First-principles data

a mean-field microkinetic model on RPBE//rev-vdW-DF2 (worse than guessing on published processes) predicts that thermal ALD of CoSi on Co/Si-terminated CoSi(100) from Co(acac)3, then SiH2I2 (doses: 10 Pa for 2 s then 100 Pa for 10 s, with 5 s purges, acac: acetylacetonate) (remark: this model missed its lab check; the model has no sink for the precursor's carbon, so any that stays limits growth; some by-products' volatility is assumed; no growth of CoSi; that may be false, as this functional puts deposition too far uphill) has a net Co growth per cycle (100 °C) of 0.00 atoms/nm², a net Si growth per cycle (100 °C) of 0.00 atoms/nm², a net Co growth per cycle (200 °C) of 0.00 atoms/nm², a net Si growth per cycle (200 °C) of 0.00 atoms/nm², a net Co growth per cycle (300 °C) of 0.00 atoms/nm² and a net Si growth per cycle (300 °C) of 0.00 atoms/nm². PBEsol ΔSCF on r²SCAN+rVV10 geometries gives an O atom (in C7H12HfNO; bonded to H and Hf; accepting an H bond from O, donating an H bond to O) of the adsorbed product of the step O-Hf(C5H5)(NMe2)2* + H2O → O-Hf(C5H5)(NMe2)(OH)* + HNMe2 (earlier: HfCp(NMe2)3 binds at O-H and loses NMe2 as HNMe2) on silanol-terminated SiO2 (α-cristobalite, (101) face) with 4.9 single ≡Si–OH sites per nm² (0.61 nm⁻² coverage) (remark: not checked against measurements; the product may have lower forms) a core-level O 1s binding-energy shift (relative to O bonded to 2 H in gaseous H2O) of -2.57 eV. LAK on r²SCAN geometries predicts that an O atom (bonded to 2 In and 2 Zn at 1.95 to 2.30 Å) in amorphous mixed oxide of indium, gallium and zinc in the atomic proportions 2:1:1 (defect-free quenched configuration #4) (remark: such values missed their lab check; a learned potential made the glass) has a quadrupole coupling C_Q of ¹⁷O of 2.30 MHz. optB88-vdW//rev-vdW-DF2 gives the dissociation of adsorbed CH3N(CH)CH2CH(CH3)O into adsorbed CH3N(C)CH2CH(CH3)O and H on Ni(111) (remark: the same calculation in rev-vdW-DF2 missed its lab check) an activation barrier from the adsorbed reactant of 0.13 eV. PBE0-D3(BJ)/SMD//B3LYP-D4 predicts that the aqueous cleavage of the Si-O bond of Si(OSiH3)2(SiH3)-OSiH3 (a cluster model of silicon's native oxide) by water (helped by H3PO4) (3 extra explicit H2O, [etchant] = 1 M, associative alternative to the lowest pathway found) (remark: this method missed its lab check) has a Gibbs energy barrier at 25 °C (largest rise from the reactants or any minimum reached first) of 99.6 kJ/mol. r2SCAN gives an extra Ag atom in amorphous TiSi (relaxed from the largest voids, mean over sites) (remark: a learned potential made the glass) a Bader charge of Ag (at the easiest hop's saddle) of -0.80 e, a Bader volume of Ag (at the easiest hop's saddle) of 19.3 Å³, a magnetic moment of Ag (at the easiest hop's saddle) of 0.0 μB and a distance from Ag to its nearest atom (at the easiest hop's saddle) of 2.39 Å. CCSD(T)//PBE0-D3(BJ) gives the gas-phase reaction InH2Me → InH + CH4 (remark: not checked against measurements) an activation enthalpy at 298 K (one step) of 226.2 kJ/mol. r2SCAN predicts that t-phase HfO2 (P42/nmc) with 3.12% Ba (cation-site basis) and 1.56% compensating O vacancies (O-site basis) (in-plane lattice fixed to the polar phase's (111) plane at 0% biaxial strain, most stable orientation of this phase, one Hf31BaO63 special quasirandom structure) (remark: not checked against measurements; the tetragonal cell is distorted, and is tetragonal only on average) has a shortest edge of the pseudocubic cell of 5.105 Å, a middle edge of the pseudocubic cell of 5.112 Å and a longest edge of the pseudocubic cell of 5.134 Å. HSE06 on r²SCAN+rVV10 geometries predicts that AlN with 8.33% cation-site Sc doping in the layered-hexagonal (h-BN-type) phase, layers held planar (epitaxially strained to the (0001) plane of the wurtzite phase at +2% biaxial strain, single Al44Sc4N48 SQS) (remark: not checked against measurements) has an energy relative to the wurtzite film of 232.9 meV per formula unit. PBEsol on HSE06 geometries gives a N interstitial (N_i) in monoclinic hafnia (P2_1/c) (charge 0, spin 1/2, about C1 symmetry, nucleus: O with 4 Hf at 2.16 to 2.25 Å, 2.76 Å from the atom with the most spin) an isotropic ¹⁷O hyperfine coupling a of -13.2 MHz, an axial ¹⁷O hyperfine coupling b (A∥ = a + 2b) of -5.31 MHz, a quadrupole coupling eQVzz/h of ¹⁷O of -0.78 MHz and a net spin on the atom (in its Voronoi cell) of 0.035 electrons. r²SCAN ΔSCF gives an In atom (neighbours O at 2.02, 2.10, 2.14 and 2.22 Å; H at 1.82 Å; nearest metal In at 3.23 Å; 1.82 Å from the defect) at interstitial H (charge -1; as H on metal; nearest metals In at 1.8 Å, In at 1.9 Å, In at 3.2 Å, In at 3.3 Å and In at 3.4 Å) in amorphous In2O3 (remark: not checked against measurements; a learned potential made the glass; usually not the lowest form at this charge; includes a lasting rearrangement of the glass; without the cell's charged background, about 0.2 eV higher per unit of positive charge) a core-level In 3d binding-energy shift (relative to its element's mean in the defect-free film) of -0.12 eV. r²SCAN ΔSCF on r²SCAN+rVV10 geometries predicts that a surface Ti atom (bonded to 7 Si, and to Ga of the adsorbate; level with the adsorbate-free surface's top heavy atom) beside reacted GaEt3 (split into C4H10Ga (on Si and Ti) and C2H5 (on Si and Ti)) on bare C54-TiSi2(001) (coverage 0.64 per nm²) (remark: its lab check passed, but had no case like this; the thin slab distorts; the surface is metastable, as it has a lower form; its calibration, in a metal, may not carry over; other products may be lower) has a core-level Ti 2p3/2 binding energy (from the Fermi level, calibrated to one measured line) of 453.96 eV. RPBE ΔSCF on r²SCAN+rVV10 geometries gives a Br atom (bonded to 3 Mo of the surface; one of 2 alike) of reacted Br2 (split into 2 × Br (on Mo)) on bare Mo(110) surface (0.89 nm⁻² coverage) (remark: other products may be lower) a core-level Br 3d5/2 binding energy (from the Fermi level, calibrated to one measured line) of 69.71 eV. r²SCAN-D4//PBE0-D3(BJ) predicts that the gas-phase reaction GaBr3(C2H4) → GaBr3 + C2H4 (remark: this method missed its lab check; a ligand is only loosely held) has a bond dissociation enthalpy at 298 K of 38.2 kJ/mol. ωB97M-V//ωB97X-D3(BJ) gives the gas-phase dissociative ionization e⁻ + C5F10O → (CF3)2CFCO⁺ + CF3 + 2 e⁻ (parent molecule: perfluoro(3-methyl-2-butanone)) a thermochemical threshold energy at 0 K of 11.94 eV. r²SCAN+rVV10 gives a free-standing (101) slab of tetragonal (P42/nmc) Hf0.5Zr0.5O2 with 6 cation layers (indexed with a = 3.6 Å, b = 3.6 Å, c = 5.2 Å, alternating Hf/Zr layers, coverage of 2 H2O per 45 Å² surface cell on each side) (remark: not checked against measurements; sensitive to the arrangement of H) a mean bond length of O bound to 3 cations (at the face with the higher vacuum level) of 2.14 Å, a mean Bader charge of O bound to 3 cations (at the face with the higher vacuum level) of -1.32 e, a mean bond length of O bound to 4 cations (at the face with the higher vacuum level) of 2.26 Å, a mean Bader charge of O bound to 4 cations (at the face with the higher vacuum level) of -1.35 e, a mean bond length of OH bound to 1 cation (at the face with the higher vacuum level) of 2.01 Å and a mean Bader charge of OH bound to 1 cation (at the face with the higher vacuum level) of -0.66 e. r²SCAN+rVV10 gives a shorted capacitor of polar (Pca21) Hf0.5Zr0.5O2 (001) between Mo(110) electrodes (8 cation planes thick, ordered alloy, bcc Mo strained to fit the film, abrupt single-domain model, polarization counted from cubic fluorite, with 1 O added for each outermost cation at its top interface, polarized away from the top interface, planes counted from the interface that the polarization points away from) (remark: not checked against measurements) a mean cation Bader charge in cation plane 7 of 2.66 e and a mean cation Bader charge in cation plane 8 of 2.28 e. r²SCAN ΔSCF on r²SCAN+rVV10 geometries predicts that an F atom (in C4HF5, which has no bond to the surface; bonded to C; F-C 1.34 Å) of reacted hexafluorobutadiene (split into C4HF5 (with H from the slab, with no bond to the surface) and HF (with H from the slab, with no bond to the surface)) on TiN(111), with a full layer of O in the places of the next N, and H on one O in three (coverage 1.08 per nm²) (remark: not checked against measurements; an idealized termination; other products may be lower) has an initial-state part of the F 1s shift (relative to F bonded to C in gaseous C4F6, 1.35 Å from its heavy neighbour, after adding the adsorbate-free surface's work function) of -2.08 eV. optB88-vdW//rev-vdW-DF2 gives the transfer of one fluorine atom from adsorbed Al(N(CH3)2)F2 to the Al/Rh-terminated RhAl(110) surface leaving adsorbed Al(N(CH3)2)F (remark: the same calculation in rev-vdW-DF2 missed its lab check) an activation barrier from the adsorbed reactant of 0.79 eV and an energy of the transition state relative to the gas-phase reactant of -1.72 eV. HSE06-D3(BJ)//r²SCAN+rVV10 predicts that the reaction Ti(hfac)4* + 4 H* (on O) → Ti vacancy holding 4 H + Ti(hfac)4(g) at a top Ti atom (originally bonded to 5 O) on adsorbate-free anatase TiO2(101) (1.55 nm² supercell) (remark: not checked against measurements; a state may be metastable; crowded by its periodic images) has a desorption energy of the etch product of 1.85 eV. ωB97M-V//ωB97X-D3(BJ) gives the gas-phase dissociative ionization e⁻ + InEt2Cl → InEtCl + C2H5⁺ + 2 e⁻ (remark: not checked against measurements) a thermochemical threshold energy at 0 K of 10.41 eV. PBE0-D3(BJ)//ωB97X-D3(BJ) predicts that the gas-phase dissociative ionization e⁻ + Ru(allyl)2(CO)2 → Ru(allyl)(CO)2⁺ + allyl + 2 e⁻ (remark: not checked against measurements) has a thermochemical threshold energy at 0 K of 9.59 eV. HISS predicts that H interstitial in amorphous Ga-Zn-O (Ga:Zn = 1:2) (remark: a learned potential made the glass; not checked against measurements; some of its traps are shallow in r2SCAN, and may ionise in a larger cell) has a standard deviation over sites of the transition level (+1/-1) of 0.16 eV and a standard deviation over sites of the transition level (+1/-1, after any downhill hop at each charge) of 0.18 eV. PBEsol + transition-state theory with r²SCAN vibrations predicts that the silicon adatom on the mixed nickel–silicon termination of MnP-type NiSi(010) (ideal, unreconstructed surface) (remark: the same calculation in r2SCAN missed its lab check on pure metals' adatoms; its lowest form is Si on Ni's site plus Ni adatom; this ideal face wouldn't be stable in equilibrium) has a log10 of the defect's own diffusion coefficient in cm²/s at 300 °C (along [100]) of -9.0.